Calculated properties

silanol-terminated SiO<sub>2</sub> (α-cristobalite, (101) face) with 4.9 single ≡Si–OH sites per nm², surface O atom (bonded to Si, and to Ta of the adsorbate; 0.3 Å below the adsorbate-free surface's top heavy atom) beside the adsorbed product of the step O-TaCl4* + NH3 → O-TaCl3(NH2)* + HCl (earlier: TaCl5 binds at O-H and loses Cl as HCl), surface concentration Γ = 0.61 nm⁻² by r²SCAN ΔSCF on r²SCAN+rVV10 geometries (remark: its lab check passed, but had no case like this; the product may have lower forms) -> BE(O 1s) relative to E<sub>vac</sub> of the surface prior to adsorption (single-line experimental calibration) 537.49 eV, O 1s chemical shift referenced to the substrate's own O 1s line -0.48 eV, ΔBE_initial(O 1s) vs. substrate peak 0.47 eV, final-state term of ΔE<sub>B</sub>(O 1s) relative to the substrate peak -0.95 eV
rutile SnO<sub>2</sub> (space group No. 136), Os<sub>Sn</sub>, charge +3, spin 1/2, about D2h symmetry, nucleus: O with 1 Os at 1.89 Å and 2 Sn at 2.18 to 2.23 Å, 1.89 Å from the atom with the most spin, mean of 4 alike by HSE06 hybrid DFT -> oxygen-17 hyperfine interaction tensor eigenvalue closest to zero 4.34 MHz, oxygen-17 hyperfine interaction tensor eigenvalue with the middle absolute value 6.98 MHz, ¹⁷O principal hyperfine coupling constant (largest in magnitude) -23.5 MHz, core-polarisation term of the isotropic ¹⁷O HFCC 5.19 MHz
cubic Sc<sub>2</sub>O<sub>3</sub> (space group No. 206), Mg<sub>Sc</sub>, 6-fold O-coordinated Sc site, mean distance 2.12 Å, total magnetic moment 1 μB for q = 0 and 0 μB for q = -1, metastable configuration for q = 0 by DD-r²SCAN + one-dimensional multiphonon theory with HSE06 coupling (remark: the same atoms are lower as another defect; from an extrapolated curve; near or past the s-wave limit, so it only shows fast capture; such values missed their lab check badly, and real capture can be far faster) -> direct non-radiative multiphonon capture cross-section for holes at 300 K, defect initially in charge state -1 3.9e-13 cm²
a-InZnO (In:Zn = 2:1), O atom (of those within 4 Å) whose 1s level changes most at an O vacancy (charge 0) by r²SCAN with half a core hole (remark: such values missed their lab check; a learned potential made the glass; some sites may ionize in a larger cell; some sites aren't minima in HSE06; some sites include a lasting rearrangement of the glass) -> 1σ scatter of the O K-edge XAS center-of-gravity shift over 23 sites 0.17 eV, centroid shift of the O K-edge X-ray absorption, same atom with versus without the defect, mean over 7 sites bonded to 3 In -0.18 eV, ⟨ΔE<sub>centroid</sub>⟩ (O K-edge XAS, same atom with defect minus without, mean over the 6 sites bonded to 3 In and 1 Zn) -0.17 eV, centroid shift of the O K-edge X-ray absorption, same atom with versus without the defect, mean over 5 sites bonded to 4 In -0.24 eV
second intermediate in the aqueous cleavage of the Si-Si bond of Si(OH)3-Si(SiH3)(GeH3)2 (a cluster model of SiGe) by OH⁻, 3 further explicit waters, etchant at 1 mol/L, associative path; at this point: with the bond broken and a new group on the center by ωB97M-V/SMD//B3LYP-D4 -> intrinsic atomic orbital (IAO) charge on the Si center 1.93 e, intrinsic atomic orbital (IAO) charge of the departing silicon -0.42 e
OH-terminated amorphous Ta<sub>2</sub>O<sub>5</sub> (4.7 OH nm⁻²), Al atom (in C4H10Al; bonded to 2 C, and to 2 O of the surface) of the adsorbed product of the step O-H* + AlEt3 → O-AlEt2* + C2H6, surface concentration Γ = 0.79 nm⁻² by PBEsol ΔSCF on r²SCAN+rVV10 geometries (remark: its lab check passed, but had no case like this; one small patch, and a learned potential made the glass; the surface is metastable, as it has a lower form; its calibration, in a metal, may not carry over; the product may have lower forms) -> BE(Al 2p3/2) relative to E<sub>vac</sub> of the surface prior to adsorption (single-line experimental calibration) 76.93 eV
Ti2AlC (space group P63/mmc), MAX-phase structure, in tension along [0001], other stresses relaxed by r2SCAN meta-GGA -> ρv² of the slowest elastic wave at 17.5% elongation 34.9 GPa
lone Au ad-atom on Rh(110) by DFT (PBEsol) -> shortest distance to an Rh atom at the most stable adsorption site 2.68 Å, height above the topmost atom of the clean surface at the most stable adsorption site 1.41 Å, atoms-in-molecules (AIM) charge at the lowest-energy site -0.25 e, absolute value of the Hirshfeld-projected spin moment on the adatom, most stable site 0.00 Bohr magnetons
a-InZnO (In:Zn = 1:2), O atom (bonded to 4 Zn; to 1 In and 3 Zn without the defect; 2.72 Å from the defect) at interstitial H (charge -1; as a hydroxyl; nearest metals Zn at 2.5 Å, Zn at 2.6 Å, Zn at 2.7 Å, Zn at 2.8 Å and Zn at 2.9 Å) by r2SCAN meta-GGA (remark: not checked against measurements; a learned potential made the glass; it may ionize in a larger cell; metals trap two of the electrons, and in HSE06 such forms are almost never as stable as charge +1; includes a lasting rearrangement of the glass; without the cell's charged background, about 0.2 eV higher per unit of positive charge; with the core hole its sign may differ) -> O 1s XPS binding energy shift (initial-state approximation) referenced to the mean of all O sites in the defect-free film 0.00 eV, O 1s binding energy shift without final-state effects, relative to the same atom in the absence of the defect -0.41 eV
amorphous oxide with a metal composition of In:Ga:Zn = 10:1:1, O atom (bonded to 3 In; to 4 In without the defect; 3.11 Å from the defect) at interstitial H (charge +1; as a hydroxyl; nearest metals In at 2.7 Å, In at 2.7 Å, In at 2.9 Å, Zn at 3.1 Å and In at 3.1 Å) by LAK on r²SCAN geometries (remark: such values missed their lab check; a learned potential made the glass) -> ¹⁷O quadrupole coupling C_Q (eQV_zz/h) 3.63 MHz
amorphous oxide with a metal composition of In:Ga:Zn = 5:1:6, O atom (bonded to 1 In and 3 Zn; 3.32 Å from the defect) at an O vacancy (charge 0; the missing O was bonded to 4 Zn; nearest metals Zn at 1.6 Å, Zn at 1.6 Å, Zn at 1.7 Å, Zn at 2.1 Å and Ga at 3.5 Å) by r2SCAN meta-GGA (remark: not checked against measurements; a learned potential made the glass; with the core hole its sign may differ) -> O 1s XPS binding energy shift (initial-state approximation) referenced to the mean of all O sites in the defect-free film -0.10 eV, O 1s binding energy shift without final-state effects, relative to the same atom in the absence of the defect -0.31 eV
bare θ-TaN(0001), ending in Ta, Mo atom (in F4Mo; bonded to 4 F, and to Ta of the surface) of reacted MoF6 (split into F4Mo (on Ta) and 2 × F (on Ta)), surface concentration Γ = 1.12 nm⁻² by r²SCAN on r²SCAN+rVV10 geometries (remark: the surface is metastable, as it has a lower form; other products may be lower) -> initial-state Bader charge of Mo (no core hole) 1.43 e, final-state Bader charge of Mo, including the core-hole charge 1.11 e, gain in QTAIM electron population of the adsorbate due to the core hole (exaggerates the charge transfer) 1.20